thermal ALD of Rh on Rh(111) from Rh(hfac)(CO)2, then AlH3(N(CH3)3), doses: 10 Pa for 2 s then 100 Pa for 10 s, with 5 s purges, hfac: hexafluoroacetylacetonate | a mean-field microkinetic model on RPBE//rev-vdW-DF2 (worse than guessing on published processes) (remark: this model missed its lab check; the model has no sink for the precursor's carbon, so any that stays limits growth; the cycles deposit an excess of the co-reactant's metal, with solid AlF3 favoured; the co-reactant alone keeps depositing its own metal; not yet steady) | net Rh growth per cycle (200 °C) 0.011 atoms/nm²